DFT results

Al4Au2PtAg in P2_1 by HSE06 hybrid DFT (remark: doubtful: the cell and its end members may not have kept one structure) -> ΔE_mix vs. P-1 AgAuAl2 and P-1 PtAuAl2 -3.903 meV per atom
RuAl2 in Fddd, Te substituting for Al, 1 in 32 by TM -> total spin moment per cell 0.983 μ_B, maximum site-projected spin moment 0.151 μ_B
Cu2ZnSiSSe3 in Cm by DFT-LDA (remark: doubtful: it includes the strain energy of another functional's geometry) -> formation energy per atom -0.4 eV atom⁻¹
PtV15 in Pm-3m, neutral Pt-on-vanadium antisite defect (Pt_V) (site 1 of 4), V-rich limit, 32-atom supercell by HSE06 hybrid DFT (remark: doubtful: it includes the strain energy of another functional's geometry) -> formation enthalpy 0.5 eV
CoSi in Pnma, (100) surface, 7.9 Å film by r2SCAN meta-GGA -> average DOS within approximately ±0.2 eV of the Fermi level 0.481 states/eV per atom, near-EF spin polarization -3.47 %, maximum site-projected spin moment 1.263 μ_B
ZrHf3S2Se6, 2D sheet by HSE06 hybrid DFT -> calculated width of the largest electronic gap close to EF 1.462 eV, calculated energy of the lowest unoccupied state relative to the highest occupied state 1.462 eV
ZnYPS, 2D sheet by r2SCAN meta-GGA -> conduction band minimum below the vacuum level 5.0 eV
SnGeTe2 in Pm, neutral vacancy on the Te sublattice (V_Te) (site 4 of 4), supercell size: 32 atoms by DFT (PBEsol) -> mean radial displacement of the defect's first coordination shell (positive outward) -0.613 Å, maximum host-atom displacement Δr_max 3.316 Å
CaHf4S8 in R-3m, neutral Hf vacancy (site 2 of 2), 26-atom cell by r2SCAN+SOC -> average DOS within approximately ±0.4 eV of the Fermi level 0.348 states/eV per atom
(100)-oriented MoW4Si10 surface in C2/m, d_slab = 8.3 Å by DFT (PBEsol) -> γ_surf 2.7 J m⁻²
Sc5Y3N8 in Cm, neutral vacancy on the N sublattice (V_N) (site 5 of 8), 32-atom cell, chemical potentials of the pure elements by DFT (PBEsol) -> formation enthalpy 3.4 eV
RhLaCa2 in Cmcm, Rh-site Ru (Ru_Rh), sublattice concentration 1/6 by r2SCAN+rVV10 -> average DOS within approximately ±0.4 eV of the Fermi level 0.702 states/eV per atom